DFT results

amorphous SiO2 with 4.1 OH per nm², band of the C-C stretch of CH bonded to two C (mixed with the bend of CH bonded to two C; the 2nd highest in wavenumber of 4 such; one mode per cell) at the reacting site after the step O-H* + SiPh(OMe)3 → O-SiPh(OMe)2* + MeOH, 1.5 nm² cell | rev-vdW-DF2 (remark: one small patch, and a learned potential made the glass; the product may have lower forms) | mean length of the bonds involved in the stretch 1.399 Å
(2×1)-reconstructed Si(100) surface with each dimer capped by one NH$_2$ and one H and all NH$_2$ on the same side of the row, band of the antisymmetric N-H stretch of NH2 bonded to Si (the lower in wavenumber of 2 such; one mode per cell) at the reacting site after the step N-H* + MoO2Cl2 → N-MoO2Cl* + HCl, in-plane cell area of 1.2 nm² | r2SCAN+rVV10 (remark: the product may have lower forms) | mean length of the bonds involved in the stretch 1.015 Å | axial component of the bond's Cartesian interatomic force constant 40.8 eV/Å²